At the GGA-PBEsol level, the neutral germanium vacancy (VGe) (site 4 of 11) in Ge11 Si4 Sn1 in P1, No. 1 (32 atoms/cell) shows a mean density of states in a window of roughly ±0.4 eV centred on E_F of 0.167 states/eV per atom.
According to r²SCAN, Ti2NbZn3 in P4/mmm has a unit-cell parameter a of 2.835 Å, a c-axis length of 11.50 Å, a calculated density of 6.913 g/cm³, an average nearest-neighbor distance ⟨d_NN⟩ of 2.762 Å and a minimum interatomic distance of 2.751 Å.
At the HSE level, Cd1 Mg1 O4 Zn2 in Pmmm, No. 47 (remark: doubtful: it includes the strain energy of another functional's geometry) shows an E_f of -1.63 eV/atom.
At the GGA-PBEsol level, S substituting for Br in Y3O4Br in Cmcm (1 in 4) shows a net magnetic moment of the simulation cell (spin only) of 1 μB and a maximum site-projected spin moment of 0.695 μB.
At the r²SCAN level, a neutral tungsten-on-titanium antisite defect (WTi) in Ti1 W6 in R-3m, No. 166 (28 atoms/cell) shows an average outward breathing displacement of the defect's nearest neighbours of -0.012 Å and a maximum displacement of a host atom from its unrelaxed position of 0.015 Å.
According to WC, germanium at the aluminum position (GeAl) in Al1 Li1 O6 Si2 in C222, No. 21 (1-in-4 replacement) (remark: doubtful: it includes the strain energy of another functional's geometry) has a substitutional energy of 5.76 eV.
According to GGA-PBEsol, Al3 Pt1 Ru4 Ti2 in R3m, No. 160 has a mean density of states in a window of roughly ±0.4 eV centred on E_F of 0.367 states/eV per atom.
At the r²SCAN level, a (100)-oriented surface of Cu2 La2 O5 in Pbam, No. 55 (10.8 Å thick film) shows an E_surf of 1.64 J/m2.
At the GGA-PBEsol level, a (001)-oriented surface of Co2 Mn1 in Cmcm, No. 63 (3.9 Å thick film) shows an average nearest-neighbor distance ⟨d_NN⟩ of 2.305 Å, a slab thickness between the outermost nuclei of 1.953 Å and a minimum interatomic distance of 2.295 Å.
At the r²SCAN level, Sc8 Se5 Te7 in Pm, No. 6 shows an E_f of -1.50 eV/atom.
According to HSE, a (001)-oriented surface of cryolite-type sodium hexafluoroscandate (12.2 Å thick film) has a computed E_g (direct) of 8.215 eV.
According to PET-OMat-S (machine-learned potential), bromine at the tellurium position (BrTe) (next to 4 Cd) in Cd5 Mg1 S4 Te2 in P3m1, No. 156 (1-in-8 replacement) has a substitutional energy of -0.62 eV.
According to PET-OMat-S (machine-learned potential), tin at the lanthanum position (SnLa) in Ba2 La1 O6 Ta1 in R-3, No. 148 (1-in-4 replacement) has a substitutional energy of 5.73 eV.
At the r²SCAN level, a (110)-oriented surface of La1 O6 Os1 Ra2 in Fm-3m, No. 225 (6.1 Å thick film) (remark: not the ground state) shows an E_surf of 1.18 J/m2.
According to GGA-PBEsol, the (100) surface of HfPd5Cu2 in I4/mmm (10.0 Å film) has an E_surf of 2.00 J/m2.
According to optB86b-vdW, As1 Bi3 Se2 in C2/c, No. 15 has a mean density of states in a window of roughly ±0.4 eV centred on E_F of 0.553 states/eV per atom.
According to TM, Pd substituting for In (3-fold site) in In3Se4 in R-3m (1 in 12) (remark: doubtful: it includes the strain energy of another functional's geometry) has a substitutional energy of 1.03 eV.
At the HSE level, a (010)-oriented surface of Sb5 Sc6 Se1 in C2/m, No. 12 (12.2 Å thick film) shows a work function φ of 4.11 eV.
At the HSE level, boron at the silicon position (BSi) (site 1 of 2) in two-layer pseudowollastonite (calcium metasilicate) (1-in-6 replacement) shows a unit-cell parameter a of 11.94 Å, a unit-cell parameter b of 6.884 Å, a c-axis length of 10.28 Å, a ⟨d⟩ from the doped site to its 4 NNs of 1.456 Å and a change in cell volume per atom of -1.818 %.
At the r²SCAN level, a (001)-oriented surface of Cu1 Hf2 Si4 in Cmcm, No. 63 (7.3 Å thick film) shows a mean density of states in a window of roughly ±0.2 eV centred on E_F of 0.421 states/eV per atom.
According to SevenNet-l3i5 (machine-learned potential), Ir4 N3 P5 in P1, No. 1 has an E_f of -0.18 eV/atom.
At the GGA-PBEsol level, a two-dimensional (2D) nanosheet of As1 Ge1 Se1 shows an IP of 4.68 eV.
According to TASK, a two-dimensional (2D) nanosheet of As1 Co1 O4 in C2/m, No. 12 (1 layer thick) has an electron affinity of 5.64 eV.
According to SCAN0, Be3 Cd1 S4 in P-43m, No. 215 has a volume per atom of 16.7 A^3/atom.